{"formula": "aqueous complex formation ([Ru(H2O)6]^2+ + C6H4N3^- = [Ru(C6H4N3)(H2O)5]^+ + H2O)", "case": "ligand, in any protonation state: benzotriazole", "xc": "LC-ωPBE-D3(BJ)/SMD//B3LYP-D4 with no outer waters", "remark": "the same calculation in ωB97M-V/SMD missed its lab check; the method's mean absolute error on like measurements is 8.8 log units", "log10 of the binding constant at 25 °C": 17.2}
{"formula": "aqueous ligand exchange [Fe(H2O)6]³⁺ + C4H4O5²⁻ → [Fe(C4H4O5)(H2O)4]⁺ + 2 H2O", "case": "ligand, in any protonation state: L-malate", "xc": "ωB97M-V/SMD//B3LYP-D4 with no outer waters", "remark": "this method missed its lab check; the method's mean absolute error on like measurements is 8.1 log units", "log10 of the binding constant at 25 °C": 28.2, "standard Gibbs energy of reaction at 25 °C [kJ/mol]": -160.7}
{"formula": "aqueous complex formation ([Cu(H2O)6]^2+ + NO2^- = [Cu(NO2)(H2O)5]^+ + H2O)", "case": "ligand, in any protonation state: nitrite", "xc": "ωB97M-V/C-PCM//B3LYP-D4 with no outer waters", "remark": "the same calculation in ωB97M-V/SMD missed its lab check", "log10 of the binding constant at 25 °C": 9.3}
{"formula": "aqueous-phase complex formation equilibrium [Co(H2O)6]³⁺ + NO3⁻ ⇄ [Co(NO3)(H2O)5]²⁺ + H2O", "case": "ligand, in any protonation state: nitrate", "xc": "DLPNO-CCSD(T)/CBS//B3LYP-D4 plus ωB97M-V/SMD solvation with no outer waters", "remark": "the same calculation in ωB97M-V/SMD missed its lab check; the method's mean absolute error on like measurements is 9.5 log units", "log10 of the binding constant at 25 °C": 7.8}
{"formula": "aqueous ligand exchange [Al(H2O)6]³⁺ + C7H4O3²⁻ → [Al(C7H4O3)(H2O)4]⁺ + 2 H2O", "case": "ligand, in any protonation state: salicylate", "xc": "ωB97M-V/C-PCM//B3LYP-D4 with no outer waters", "remark": "the same calculation in ωB97M-V/SMD missed its lab check", "log10 of the binding constant at 25 °C": 48.1}
{"formula": "ligand-exchange reaction [Cu(H2O)4]⁺ + C3H10N2 → [Cu(C3H10N2)(H2O)]⁺ + 3 H2O in aqueous solution", "case": "ligand, in any protonation state: 1,3-diaminopropane", "xc": "PBE0-D3(BJ)/SMD//B3LYP-D4 with no outer waters", "remark": "the same calculation in ωB97M-V/SMD missed its lab check; the method's mean absolute error on like measurements is 8.8 log units", "log10 of the binding constant at 25 °C": 13.5}
{"formula": "aqueous equilibrium [Cu(C3H2O4)(H2O)2]⁻ + C3H2O4²⁻ ⇌ [Cu(C3H2O4)2(H2O)]³⁻ + H2O", "case": "ligand, in any protonation state: malonate", "xc": "PBE0-D3(BJ)/SMD//B3LYP-D4 with no outer waters", "remark": "the same calculation in ωB97M-V/SMD missed its lab check; the method's mean absolute error on like measurements is 8.8 log units", "log10 of the binding constant at 25 °C": 3.9}
{"formula": "the aqueous equilibrium [TiF3(H2O)3]⁺ + F⁻ ⇌ [TiF4(H2O)2] + H2O", "xc": "DLPNO-CCSD(T)/CBS//B3LYP-D4 plus ωB97M-V/SMD solvation with no outer waters", "remark": "the same calculation in ωB97M-V/SMD missed its lab check; the method's mean absolute error on like measurements is 9.5 log units", "log10 of the binding constant at 25 °C": 27.4}
{"formula": "aqueous ligand exchange [Y(H2O)8]³⁺ + C3H2O4²⁻ → [Y(C3H2O4)(H2O)5]⁺ + 3 H2O", "case": "ligand, in any protonation state: malonate", "xc": "r²SCAN-D4/SMD//B3LYP-D4 with 12 explicit outer waters", "remark": "the same calculation in ωB97M-V/SMD missed its lab check; the method's mean absolute error on like measurements is 1.9 log units", "log10 of the binding constant at 25 °C": 8.9}
{"formula": "[MnCl(H2O)5]+ + Cl- = [MnCl2(H2O)4] + H2O (aqueous)", "xc": "LC-ωPBE-D3(BJ)/SMD//B3LYP-D4 with no outer waters", "remark": "the same calculation in ωB97M-V/SMD missed its lab check; the method's mean absolute error on like measurements is 8.8 log units", "log10 of the binding constant at 25 °C": 6.3}
{"formula": "conversion of [CuF2(H2O)4] to [CuF3(H2O)]⁻ in water by uptake of one F⁻ ion and loss of 3 H2O", "xc": "LC-ωPBE-D3(BJ)/SMD//B3LYP-D4 with no outer waters", "remark": "the same calculation in ωB97M-V/SMD missed its lab check; the method's mean absolute error on like measurements is 8.8 log units", "log10 of the binding constant at 25 °C": 12.7}
{"formula": "anation of aqueous [AuBr3(H2O)] by Br⁻ to give [AuBr4]⁻ and H2O", "xc": "LC-ωPBE-D3(BJ)/SMD//B3LYP-D4 with no outer waters", "remark": "the same calculation in ωB97M-V/SMD missed its lab check; the method's mean absolute error on like measurements is 8.8 log units", "log10 of the binding constant at 25 °C": 15.8}
{"formula": "aqueous complex formation ([Fe(H3SiO4)(H2O)5]^2+ + H3SiO4^- = [Fe(H3SiO4)2(H2O)4]^+ + H2O)", "case": "ligand, in any protonation state: silicate", "xc": "ωB97M-V/SMD//B3LYP-D4 with no outer waters", "remark": "this method missed its lab check; the method's mean absolute error on like measurements is 8.1 log units", "log10 of the binding constant at 25 °C": 17.1, "standard Gibbs energy of reaction at 25 °C [kJ/mol]": -97.4}
{"formula": "ligand substitution reaction [Ir(NH3)(H2O)5]³⁺ + NH3 → [Ir(NH3)2(H2O)4]³⁺ + H2O in water", "xc": "ωB97M-V/SMD//B3LYP-D4 with no outer waters", "remark": "this method missed its lab check; the method's mean absolute error on like measurements is 8.1 log units", "log10 of the binding constant at 25 °C": 14.7, "standard Gibbs energy of reaction at 25 °C [kJ/mol]": -83.7}
{"formula": "aqueous-phase reaction [Hg(NH3)4]²⁺ + NH3 → [Hg(NH3)5]²⁺", "xc": "LC-ωPBE-D3(BJ)/SMD//B3LYP-D4 with no outer waters", "remark": "the same calculation in ωB97M-V/SMD missed its lab check; the method's mean absolute error on like measurements is 8.8 log units", "log10 of the binding constant at 25 °C": -2.4}
{"formula": "aqueous ligand substitution [MoCl5(H2O)]⁻ + Cl⁻ → [MoCl6]²⁻ + H2O", "xc": "ωB97M-V/SMD//B3LYP-D4 with no outer waters", "remark": "this method missed its lab check; the method's mean absolute error on like measurements is 8.1 log units; a species may have a lower form", "log10 of the binding constant at 25 °C": 4.8, "standard Gibbs energy of reaction at 25 °C [kJ/mol]": -27.7}
{"formula": "the aqueous equilibrium [Al(H2O)6]³⁺ + C7H3NO4²⁻ ⇌ [Al(C7H3NO4)(H2O)3]⁺ + 3 H2O", "case": "ligand, in any protonation state: dipicolinate", "xc": "PBE0-D3(BJ)/SMD//B3LYP-D4 with no outer waters", "remark": "the same calculation in ωB97M-V/SMD missed its lab check; the method's mean absolute error on like measurements is 8.8 log units", "log10 of the binding constant at 25 °C": 29.1}
{"formula": "ligand substitution reaction [Bi(NH3)5(H2O)2]³⁺ + NH3 → [Bi(NH3)6(H2O)]³⁺ + H2O in water", "xc": "PBE0-D3(BJ)/SMD//B3LYP-D4 with no outer waters", "remark": "the same calculation in ωB97M-V/SMD missed its lab check; the method's mean absolute error on like measurements is 8.8 log units", "log10 of the binding constant at 25 °C": 1.9}
{"formula": "aqueous equilibrium [Ag(H2O)4]⁺ + SO4²⁻ ⇌ [Ag(SO4)(H2O)3]⁻ + H2O", "case": "ligand, in any protonation state: sulfate", "xc": "r²SCAN-D4/SMD//B3LYP-D4 with 12 explicit outer waters", "remark": "the same calculation in ωB97M-V/SMD missed its lab check; the method's mean absolute error on like measurements is 1.9 log units", "log10 of the binding constant at 25 °C": -0.2}
{"formula": "the aqueous equilibrium [Ru(H2O)6]³⁺ + CH4N2S ⇌ [Ru(CH4N2S)(H2O)5]³⁺ + H2O", "case": "ligand, in any protonation state: thiourea", "xc": "ωB97M-V/SMD//B3LYP-D4 with 12 explicit outer waters", "remark": "this method missed its lab check; the method's mean absolute error on like measurements is 1.8 log units; a structure keeps a stray imaginary mode", "log10 of the binding constant at 25 °C": 5.7, "standard Gibbs energy of reaction at 25 °C [kJ/mol]": -32.5}
{"formula": "reaction [Ni(H2O)6]²⁺ + C4H4O6²⁻ ⇌ [Ni(C4H4O6)(H2O)5] + H2O in aqueous solution", "case": "ligand, in any protonation state: L-tartrate", "xc": "r²SCAN-D4/SMD//B3LYP-D4 with no outer waters", "remark": "the same calculation in ωB97M-V/SMD missed its lab check; the method's mean absolute error on like measurements is 8.8 log units", "log10 of the binding constant at 25 °C": 11.5}
{"formula": "the aqueous equilibrium [Zn(H2O)6]²⁺ + C2H6O7P2²⁻ ⇌ [Zn(C2H6O7P2)(H2O)4] + 2 H2O", "case": "ligand, in any protonation state: 1-hydroxyethane-1,1-diphosphonate", "xc": "ωB97M-V/C-PCM//B3LYP-D4 with no outer waters", "remark": "the same calculation in ωB97M-V/SMD missed its lab check", "log10 of the binding constant at 25 °C": 18.7}
{"formula": "aqueous complexation of the [Cu(H2O)4]⁺ cation by the C3H6NO3⁻ anion to produce [Cu(C3H6NO3)(H2O)2] + 2 H2O", "case": "ligand, in any protonation state: L-serinate", "xc": "ωB97M-V/SMD//B3LYP-D4 with no outer waters", "remark": "this method missed its lab check; the method's mean absolute error on like measurements is 8.1 log units; a structure keeps a stray imaginary mode", "log10 of the binding constant at 25 °C": 9.2, "standard Gibbs energy of reaction at 25 °C [kJ/mol]": -52.7}
{"formula": "aqueous ligand exchange [Ru(H2O)6]³⁺ + C6H4O2²⁻ → [Ru(C6H4O2)(H2O)4]⁺ + 2 H2O", "case": "ligand, in any protonation state: catecholate", "xc": "PBE0-D3(BJ)/SMD//B3LYP-D4 with no outer waters", "remark": "the same calculation in ωB97M-V/SMD missed its lab check; the method's mean absolute error on like measurements is 8.8 log units", "log10 of the binding constant at 25 °C": 48.1}
{"formula": "the aqueous equilibrium [In(H2O)6]³⁺ + C6H5N3 ⇌ [In(C6H5N3)(H2O)5]³⁺ + H2O", "case": "ligand, in any protonation state: benzotriazole", "xc": "ωB97M-V/SMD//B3LYP-D4 with 12 explicit outer waters", "remark": "this method missed its lab check; the method's mean absolute error on like measurements is 1.8 log units", "log10 of the binding constant at 25 °C": 0.9, "standard Gibbs energy of reaction at 25 °C [kJ/mol]": -5.1}
{"formula": "the aqueous equilibrium [Hg(H2O)6]²⁺ + C2O4²⁻ ⇌ [Hg(C2O4)(H2O)3] + 3 H2O", "case": "ligand, in any protonation state: oxalate", "xc": "PBE0-D3(BJ)/SMD//B3LYP-D4 with 12 explicit outer waters", "remark": "the same calculation in ωB97M-V/SMD missed its lab check; the method's mean absolute error on like measurements is 2.2 log units", "log10 of the binding constant at 25 °C": 7.4}
{"formula": "inner-sphere complex formation in water ([Ce(H2O)8]³⁺ + F⁻ ⇌ [CeF(H2O)7]²⁺ + H2O)", "xc": "ωB97M-V/SMD//B3LYP-D4 with no outer waters", "remark": "this method missed its lab check; the method's mean absolute error on like measurements is 8.1 log units", "log10 of the binding constant at 25 °C": 18.2, "standard Gibbs energy of reaction at 25 °C [kJ/mol]": -103.7}
{"formula": "aqueous-phase ligand substitution [Ni(H2O)6]²⁺ + C2H2O2S²⁻ → [Ni(C2H2O2S)(H2O)4] + 2 H2O", "case": "ligand, in any protonation state: thioglycolate", "xc": "r²SCAN-D4/SMD//B3LYP-D4 with no outer waters", "remark": "the same calculation in ωB97M-V/SMD missed its lab check; the method's mean absolute error on like measurements is 8.8 log units", "log10 of the binding constant at 25 °C": 24.7}
{"formula": "aqueous complex formation ([Ba(H2O)9]^2+ + HO2^- = [Ba(HO2)(H2O)8]^+ + H2O)", "case": "ligand, in any protonation state: peroxide", "xc": "ωB97M-V/C-PCM//B3LYP-D4 with no outer waters", "remark": "the same calculation in ωB97M-V/SMD missed its lab check", "log10 of the binding constant at 25 °C": 8.8}
{"formula": "aqueous-phase ligand substitution [Pb(H2O)6]²⁺ + C2H4NO2⁻ → [Pb(C2H4NO2)(H2O)3]⁺ + 3 H2O", "case": "ligand, in any protonation state: glycinate", "xc": "PBE0-D3(BJ)/SMD//B3LYP-D4 with no outer waters", "remark": "the same calculation in ωB97M-V/SMD missed its lab check; the method's mean absolute error on like measurements is 8.8 log units", "log10 of the binding constant at 25 °C": 13.3}
{"formula": "aqueous-phase ligand substitution [Cu(H2O)6]²⁺ + SO3²⁻ → [Cu(SO3)(H2O)3] + 3 H2O", "case": "ligand, in any protonation state: sulfite", "xc": "PBE0-D3(BJ)/SMD//B3LYP-D4 with 12 explicit outer waters", "remark": "the same calculation in ωB97M-V/SMD missed its lab check; the method's mean absolute error on like measurements is 2.2 log units", "log10 of the binding constant at 25 °C": 9.7}
{"formula": "aqueous-phase ligand substitution [Ni(H2O)6]²⁺ + C2O4²⁻ → [Ni(C2O4)(H2O)4] + 2 H2O", "case": "ligand, in any protonation state: oxalate", "xc": "LC-ωPBE-D3(BJ)/SMD//B3LYP-D4 with no outer waters", "remark": "the same calculation in ωB97M-V/SMD missed its lab check; the method's mean absolute error on like measurements is 8.8 log units", "log10 of the binding constant at 25 °C": 15.8}